Computed values

compound & system & theory & remark & C 1s core-level binding energy relative to EF (calibrated against one experimental peak) [eV] \\
\hline
Pt(111), with a quarter layer of O in fcc hollows (2×2) & C atom (in C9H9O3Ru; bonded to 2 H and C, and to Pt of the surface) of the adsorbed product of the step Ru(dmbd)(CO)3 → C9H9O3Ru* + H* (Ru(dmbd)(CO)3 dissociates at a C-H bond of one of the diene's methyls; dmbd = 2,3-dimethylbutadiene), coverage 0.94 per nm² & PBEsol ΔSCF on r2SCAN+rVV10 geometries & its lab check passed, but had no case like this; the program warned about the relaxation's electronic state; the product may have lower forms & 283.35 \\